First-principles data

4H-SiC, Sc_Si–Oᵢ center, 4H polytype, charge 0, spin 1/2, on the quasi-cubic site of Si, about Cs symmetry, nucleus: O with 1 C at 1.36 Å, 1 Si at 1.66 Å and 1 Sc at 2.03 Å, part of the defect, 1.36 Å from the atom with the most spin
functional: r2SCAN on HSE06 geometries
eQV_zz/h at the ¹⁷O nucleus: 8.66 MHz
Voronoi spin population of the atom: 0.076 electrons

one Na adatom on freestanding intact graphene with the in-plane lattice expanded by 2% biaxially
functional: rev-vdW-DF2 on r2SCAN+rVV10 geometries
remark: the same calculation in r2SCAN+rVV10 missed its lab check; may not be converged
E_b at the lowest-energy site, relative to the free atom (positive = bound): 0.91 eV
energy at the penetration transition state, referenced to the free atom: 11.90 eV

clean GaAs(111)A-2×2, reaction PH3(g) → PH2* + H* (dissociative adsorption; PH2 goes to the Ga atom and H to the As atom) at two bonded surface atoms (bare Ga and bare As), 1.66 nm² cell
functional: ωB97M-V//r2SCAN+rVV10
remark: not checked against measurements
adsorption energy before reaction, E(adsorbed) − E(separated): -0.47 eV
reaction energy with the separated reactants as the zero of energy, to the product: -0.28 eV

bare Cu(110), reaction WCl5 → WCl4* + Cl* (dissociative adsorption), 1.08 nm² cell
functional: transition-state theory on rev-vdW-DF2//r2SCAN+rVV10
remark: r2SCAN+rVV10 missed its lab check on barriers
log₁₀ of the first-order rate constant for reaction from the adsorbed state, in s⁻¹, at 100 °C: 10.5
log₁₀ of the first-order rate constant for reaction from the adsorbed state, in s⁻¹, at 200 °C: 11.0
log₁₀ of the first-order rate constant for reaction from the adsorbed state, in s⁻¹, at 300 °C: 11.3
log₁₀ of the first-order rate constant for reaction from the adsorbed state, in s⁻¹, at 400 °C: 11.5

amorphous Ga-Zn oxide (Ga:Zn = 1:2), O atom (neighbours Ga at 1.83 Å (which has 4 O), Zn at 1.90 Å (3 O), Zn at 2.01 Å (4 O); 2.82 Å from the defect) at an O vacancy (charge 0; the missing O was bonded to 1 Ga and 3 Zn; nearest metals Zn at 1.5 Å, Ga at 1.7 Å, Zn at 2.0 Å, Zn at 3.1 Å and Zn at 3.2 Å), 1 eV broadening, energy scale calibrated to ZnO's measured peak
functional: r2SCAN with a full core hole
remark: such values missed their lab check; a learned potential made the glass
O K-edge XAS peak position (5th of 5 peaks): 545.6 eV

amorphous SiO₂ surface with OSiMe3 and OH densities of 2.1 and 2.1 nm⁻², respectively, C atom (in C6H10; bonded to 2 C, and to Si of the surface) of reacted 3-hexyne (turned into C7H13 (with CH3 from the slab, on Si)), coverage 0.69 per nm²
functional: r2SCAN+rVV10
remark: one small patch, and a learned potential made the glass; the surface is metastable, as it has a lower form; other products may be lower
shortest C–C bond: 1.35 Å
largest bond length d(C–C): 1.52 Å
distance from adsorbate C to the bonded surface Si atom: 1.88 Å
height above the topmost non-hydrogen atom of the adsorbate-free surface: -0.1 Å

PtAl2 (Fm-3m), free-standing 1.05 nm diameter [110] nanowire, 21 atoms per repeat, as Al14Pt7, 300 K, current along the wire, by projection on atomic spheres
functional: r2SCAN meta-GGA
remark: partly reconstructed from the ideal cut
ballistic conductance fraction at undercoordinated sites: 87.0 %

SiCl₄* → SiCl₃* + Cl* over Si-terminated tetragonal WSi₂(112) in the presence of 4.0 N(CH₃)₂ per nm², 1.24 nm² cell
functional: harmonic transition-state theory on optB88-vdW//rev-vdW-DF2
remark: the same calculation in rev-vdW-DF2 missed its lab check on clean surfaces' barriers; the barrier may be too low, as DFT didn't follow the whole path; may be too fast, as any rise to the separated fragments isn't counted
log10 of the forward rate coefficient in s⁻¹ at 200 °C: 5.0
log10 of the forward rate coefficient in s⁻¹ at 300 °C: 6.5
log10 of the forward rate coefficient in s⁻¹ at 400 °C: 7.5
log₁₀ of the reaction probability per gas-surface collision at 300 °C, without blocking by the layer: -5.2

Ge(100) (2×1) surface with two H per dimer, one on each dimer atom, reaction Ge-H* + SiH2Cl2 → Ge-SiH2Cl* + HCl (ligand exchange on a hydrogen-ended surface), 1.28 nm² cell
functional: transition-state theory on ωB97M-V//r2SCAN+rVV10
remark: not checked against measurements
log₁₀ of the first-order rate constant for reaction from the adsorbed state, in s⁻¹, at 300 °C: -3.6
log₁₀ of the first-order rate constant for reaction from the adsorbed state, in s⁻¹, at 400 °C: -1.2

rutile GeO₂ (P4₂/mnm), point defect Tc_Ge, charge -1, spin 1, about D2h symmetry, nucleus: Ge with 6 O at 1.85 to 1.93 Å, 3.42 Å from the atom with the most spin, mean of 4 alike
functional: HSE06 hybrid DFT
remark: rough, as it's sensitive to the k-mesh; the isotropic part lacks core polarization
⁷³Ge hyperfine principal value A_1 (ordered by increasing magnitude): 2.34 MHz
⁷³Ge principal hyperfine coupling constant of intermediate magnitude: 2.45 MHz
⁷³Ge principal hyperfine coupling constant (largest in magnitude): 2.54 MHz

interstitial H atom close to the interface between SiO₂ and 4H-SiC(112̄0), 6.8 Å into the 4H-SiC from interface 1, bonded to 1 C + 1 Si at charge +1, bonded to 4 Si at charge -1
functional: HISS
remark: one site in one model; its depth differs with its charge; the same calculation in HSE06 missed its lab check
effective correlation energy U for defect charge q = 0: -1.28 eV

β-Si₃N₄(0001) covered with NH₂ (6.0 nm⁻²) and NH (6.0 nm⁻²), band of the N-H stretch of weakly hydrogen-bonded NH bonded to two Si (one mode per cell) at the reacting site before the step N-H* + N-HfCl3* → (N)2HfCl2* + HCl (earlier: HfCl4 binds at N-H and loses Cl as HCl), 1.5 nm² cell
functional: DFT (PBEsol)
remark: not checked against measurements; rough, from few k-points
in-plane IR intensity per cell (x + y): 85 km/mol

the reaction H2O* + I* → HI* + OH* on Mo(321) precovered with 6.3 I per nm², 1.11 nm² cell
functional: RPBE//rev-vdW-DF2
ΔE‡ from the separately adsorbed reactants: 1.57 eV
E_TS(covered) − E_TS(clean), both relative to the gas phase: 1.90 eV

monoclinic HfO2 (P21/c), N on O's site next to Ta on Hf's site, on the O site with 3 Hf neighbours at a mean 2.08 Å, net spin 0 μB at charge +2 and 1 μB at charge +1
functional: HISS
remark: one charge is never the lowest (negative U); a lower electronic state was found; such values missed their lab check
E(q = +2, R_eq of q = +1) − E(q = +2, R_eq of q = +2): 2.52 eV
E(q = +1, R_eq of q = +2) − E(q = +1, R_eq of q = +1): 3.89 eV

Ni3Si (Pm-3m), Br migration by the interstitial mechanism, at rest Br takes a site of Si and pushes that atom out, under 1 bar of Br2, as if the solution stayed dilute and no compound formed
functional: RPBE + harmonic transition-state theory on rescaled r2SCAN geometries and vibrations
remark: not checked against measurements; the small cell strains the interstitial, raising its energy; the small cell strains the saddle, raising its energy; one saddle of the network is mostly a move of host atoms, with an assumed prefactor; reaching this path from the most stable site may cost more
log10 P (permeability in atoms/m/s, T = 100 °C): -87.3
log10 P (permeability in atoms/m/s, T = 400 °C): -40.6
log10 P (permeability in atoms/m/s, T = 800 °C): -19.0

InAlP₂ (P-4m2) with 3.12% of the P sites occupied by Se (6.8×10²⁰ cm⁻³), ordered alloy, periodic array of neutral dopants, at the undoped r2SCAN lattice, no spin-orbit coupling
functional: TASK on r2SCAN geometries
remark: the same calculation in HSE06 missed its lab check; the band edge that is followed isn't the host's outermost in this method
calculated E_g(charged) − E_g(neutral) for the undoped host with as many extra electrons in jellium: -0.033 eV